Calculated properties

| Crystal | Symmetry | Case | Method | Remark | Result |
|---|---|---|---|---|---|
| orthorhombic CoPd$_2$Ni$_3$ | Amm2 | (001) plane strained biaxially by -1.2% | PBE | - | a-axis length 3.707 Å; lattice parameter b 3.703 Å; cell length c 10.84 Å; density 10.00 g/cm3; average nearest-neighbor distance 2.502 Å; min. Pd–1NN distance 2.620 Å |
| CoPdNi2Si8 | Cm | +0.8% biaxial strain in the (001) plane | r²SCAN | - | a-axis length 12.88 Å; lattice parameter b 3.857 Å; cell length c 6.653 Å; density 5.178 g/cm3; average nearest-neighbor distance 2.322 Å; min. Pd–1NN distance 2.434 Å |
| monoclinic SnZnGe$_2$N$_4$ | Cm | - | PBEsol | - | a-axis length 8.967 Å; lattice parameter b 5.595 Å; cell length c 5.123 Å; density 6.000 g/cm3; average nearest-neighbor distance 1.899 Å; β angle of the conventional unit cell 123.9 deg |
| tetragonal RbInS$_2$ | I$\bar{4}$2d | under 3 GPa pressure | PBEsol | - | a-axis length 7.299 Å; cell length c 7.935 Å; density 4.154 g/cm3; average nearest-neighbor distance 2.617 Å; min. In–1NN distance 2.438 Å; longest In–neighbour distance in the first coordination sphere 2.438 Å |
| Nb4TaVC2N4 | Cm | - | r²SCAN | - | a-axis length 5.909 Å; lattice parameter b 5.669 Å; cell length c 7.811 Å; density 8.837 g/cm3; average nearest-neighbor distance 2.206 Å; β angle of the conventional unit cell 100.9 deg |
| W6Co6B | Fd-3m | - | PBE | - | a-axis length 10.92 Å |
| monoclinic WTaCN | Pm | (001) plane strained biaxially by +1.5% | r²SCAN | - | a-axis length 5.139 Å; lattice parameter b 2.969 Å; cell length c 11.47 Å; density 14.84 g/cm3; average nearest-neighbor distance 2.197 Å; min. W–1NN distance 2.155 Å |
| Mn2PI | P3m1 | - | rev-vdW-DF2 | not the ground state | a-axis length 4.015 Å; cell length c 7.392 Å; density 4.310 g/cm3; average nearest-neighbor distance 2.457 Å |
| rhombohedral ordered BiSbSe$_{1.5}$Te$_{1.5}$ | R3m | (0001) plane strained biaxially by +2% | PBE+D3(BJ) | - | a-axis length 4.290 Å; cell length c 57.00 Å; density 7.025 g/cm3; average nearest-neighbor distance 3.000 Å; min. Bi–1NN distance 2.904 Å; longest Bi–neighbour distance in the first coordination sphere 3.073 Å |
| tetragonal KBiRu$_2$O$_6$ | P4/mmm | - | r²SCAN | - | a-axis length 4.004 Å; cell length c 7.532 Å; density 7.511 g/cm3; average nearest-neighbor distance 2.097 Å |
| orthorhombic ordered GaTe$_{0.25}$Se$_{0.25}$S$_{0.5}$ | Fmm2 | -1.5% uniaxial strain parallel to [001] | r²SCAN | - | a-axis length 6.262 Å; lattice parameter b 10.96 Å; cell length c 11.36 Å; density 4.682 g/cm3; average nearest-neighbor distance 2.535 Å; min. S–1NN distance 2.305 Å |
| CdHgSe2 | P-4m2 | - | PBEsol | - | a-axis length 4.331 Å; cell length c 6.105 Å; density 6.829 g/cm3; average nearest-neighbor distance 2.644 Å |